NpCuCeS4 (space group P21/m) | r2SCAN | magnetization M 0.0 μB/atom
AuMn5Ti6 (space group Immm) | r2SCAN | magnetization M 0.5 μB/atom
ZnMnSnO4 (space group Imma) | r2SCAN+U | magnetization M 0.0 μB/atom
IrCoBa2 (space group R3m) | r2SCAN+rVV10 | magnetization M 0.6 μB/atom
Sc3ZnN2 (space group P63/mmc) | r2SCAN | magnetization M 0.0 μB/atom
BaNi(PO4)2 (space group C2/m) | r2SCAN+U | magnetization M 0.0 μB/atom
CsHgNiCl6 (space group C2) | r2SCAN+U+rVV10 | magnetization M 0.0 μB/atom
NiCuSe2 (space group P-1) | r2SCAN | magnetization M 0.0 μB/atom